Calculated properties

With r2SCAN meta-GGA, we obtain for CdUO4 [R-3m, #166] a total magnetic moment per atom of 0.00 μ_B/atom.

With r2SCAN meta-GGA, we obtain for PrRhGe [P4/nmm, #129] (remark: 4f moments left out) a total magnetic moment per atom of 0.07 μ_B/atom.

Calculations on CsPt2 [Fd-3m, #227] with DFT (PBE) yield a total magnetic moment per atom of 0.00 μ_B/atom.

Calculations on TlCuHfS3 [Cmcm, #63] with r²SCAN+rVV10 yield a total magnetic moment per atom of 0.00 μ_B/atom.

With r2SCAN meta-GGA, we obtain for KTeO2F [P1] a total magnetic moment per atom of 0.00 μ_B/atom.

Calculations on Na2Sc4Pd5 [I4/mmm, #139] with r²SCAN+rVV10 yield a total magnetic moment per atom of 0.00 μ_B/atom.

With vdW-DF-cx, we obtain for MgTi2S4 [P3m1, #156] a total magnetic moment per atom of 0.00 μ_B/atom.

With r2SCAN meta-GGA, we obtain for TbRhPb [P-62m, #189] (remark: 4f moments left out) a total magnetic moment per atom of 0.00 μ_B/atom.

Calculations on Re2Ir2B5 [P63/mmc, #194] with r2SCAN meta-GGA yield a total magnetic moment per atom of 0.00 μ_B/atom.

Calculations on Nb2SnB [P63/mmc, #194] with r2SCAN meta-GGA yield a total magnetic moment per atom of 0.00 μ_B/atom.

With r²SCAN+rVV10, we obtain for Pa3PbB [Pm-3m] (remark: the magnetic order is undecided) a total magnetic moment per atom of 0.15 μ_B/atom.

With r2SCAN meta-GGA, we obtain for RhVO4 [Pnma, #62] a total magnetic moment per atom of 0.00 μ_B/atom.

With DFT (PBEsol), we obtain for NbPt5Si [P4/mmm, #123] a total magnetic moment per atom of 0.00 μ_B/atom.

Calculations on Pr6Pd13Zn4 [Im-3m, #229] with r2SCAN meta-GGA (remark: 4f moments left out) yield a total magnetic moment per atom of 0.00 μ_B/atom.

Calculations on PtCdSi [P4/nmm, #129] with r2SCAN meta-GGA yield a total magnetic moment per atom of 0.00 μ_B/atom.

With r²SCAN+rVV10, we obtain for ZrSnS3 [Pnma, #62] a total magnetic moment per atom of 0.00 μ_B/atom.

Calculations on MgIn2Se4 [Imma] with HSE06+D3 yield a total magnetic moment per atom of 0.00 μ_B/atom.

With r2SCAN meta-GGA, we obtain for BiB3O6 [P-1] a total magnetic moment per atom of 0.00 μ_B/atom.

Calculations on Co5Ir3P4 [P-42m, #111] with DFT (PBE) yield a total magnetic moment per atom of 0.00 μ_B/atom.

With r2SCAN meta-GGA, we obtain for GdOSe [I4/mmm, #139] a total magnetic moment per atom of 0.00 μ_B/atom.

With DFT (PBE), we obtain for BaZnSi [P63/mmc, #194] a total magnetic moment per atom of 0.00 μ_B/atom.

Calculations on Gd2Ni2AlC [Immm] with r2SCAN meta-GGA yield a total magnetic moment per atom of 2.63 μ_B/atom.

With r2SCAN meta-GGA, we obtain for Sr2GaTaO6 [I4/m] a total magnetic moment per atom of 0.00 μ_B/atom.

Calculations on MgSnO3 [R3c, #161] with r²SCAN+rVV10 yield a total magnetic moment per atom of 0.00 μ_B/atom.